Task: estimate the GFN1-xTB (tight binding) result for MoW3S3Se5 in Cm (+0.8% (100) biaxial strain).
Answer: strain energy E_s 1.466 meV/atom and direction-averaged in-plane stress σ_ip (positive for tension) 1.574 GPa

Task: estimate the PBEsol result for V3Al3N8 in P-6 (ε = +1.6% along [1-100], all other strain components zero).
Answer: strain energy E_s 2.090 meV/atom and uniaxial normal stress (compression negative) 3.560 GPa

Q: What does PET-OMAD-S (machine-learned potential) give for layered lithium cobalt oxide in R-3m (ε = +1.5% along [0001], all other strain components zero)?
A: The strain energy E_s is 1.241 meV/atom and the uniaxial normal stress (compression negative) is 3.377 GPa.

Task: estimate the SevenNet-l3i5 (machine-learned potential) result for NiCoSi4 in C2/m ((001)-plane biaxial strain: +3%, cell clamped out of plane).
Answer: strain energy E_s 23.91 meV/atom and direction-averaged in-plane stress σ_ip (positive for tension) 8.874 GPa

Task: estimate the LDA result for Zn2CdTe3 in I-4m2 (under +4.5% shear between [001] and [110]).
Answer: strain energy E_s 3.907 meV/atom and shearing stress 1.011 GPa

Task: estimate the PET-MAD-S 1.6 (machine-learned potential) result for an isolated sheet of hafnium oxide (HfO2) (in-plane ε_xx = ε_yy = +2.4%).
Answer: strain energy E_s 21.53 meV/atom and average in-plane stress (tensile positive) 4.547 N/m

Task: estimate the SevenNet-l3i5 (machine-learned potential) result for ZrHfSi2O8 in I-4m2 (+1.5% (001) biaxial strain).
Answer: strain energy E_s 5.215 meV/atom and direction-averaged in-plane stress σ_ip (positive for tension) 4.830 GPa

Task: estimate the PET-OMat-S (machine-learned potential) result for Mo in Im-3m (+0.75% biaxial strain in the (001) plane).
Answer: strain energy E_s 2.618 meV/atom and direction-averaged in-plane stress σ_ip (positive for tension) 3.504 GPa